{"formula": "ordered Ga0.5Al0.5", "sg": "Pm-3m, #221", "xc": "PET-OMAD-S (machine-learned potential)", "formation energy [eV/atom]": 0.08}
{"formula": "VReS2Te2", "sg": "P-6m2", "xc": "PBE", "remark": "doubtful: it includes the strain energy of another functional's geometry", "formation energy [eV/atom]": -0.27}